compound & space group & case & method & remark & result \\
\hline
Sn₃PtS₃Se₅ & P3m1 & bismuth on the platinum site (BiPt), 1 of 4 replaced & r2SCAN & doubtful: it includes the strain energy of another functional's geometry & substitution energy 1.1 eV \\
Rb₂NaIrBr₆(101̄0) & P3̄m1 & film thickness 12.7 Å & r2SCAN & - & surface energy σ 0.1 J m-2 \\
CaMgAg4 & F-43m & Au substituting for Mg, 1 in 4 & r2SCAN+D3(BJ) & doubtful: it includes the strain energy of another functional's geometry & substitution energy -0.3 eV \\
K₄CdBr₆ & R3̄c & neutral copper interstitial (Cuᵢ), 44-atom host supercell, chemical potentials taken from the elemental phases & MACE-MPA-0 (machine-learned potential) & - & formation energy E_f 1.5 eV \\
Ge5Si11 & P3m1 & As substituting for Ge (site 3 of 5), 1 in 20 & r2SCAN & - & calculated highest occupied to lowest unoccupied eigenvalue gap 0.000 eV \\
RbMnO₂ & P1̄ & nitrogen on the oxygen site (NO) (site 4 of 6), 1 of 12 replaced & r2SCAN+rVV10 & not the ground state & total spin magnetic moment of the cell 23 μ_B; largest local spin magnetic moment μ_spin 3.342 μ_B \\
Mn₄Co₈GaSi₃ & R3̄m & neutral vacant cobalt site (VCo) (site 4 of 4), 48-atom host supercell & PBEsol & - & density of states within about 0.4 eV of the Fermi energy 0.441 states/eV per atom; spin polarization ratio near the Fermi energy 73.67 %; total spin magnetic moment of the cell 54 μ_B; largest local spin magnetic moment μ_spin 2.933 μ_B \\
RhCu₂ & P3̄m1 & - & BLYP & doubtful: it includes the strain energy of another functional's geometry & E_form 0.1 eV/atom \\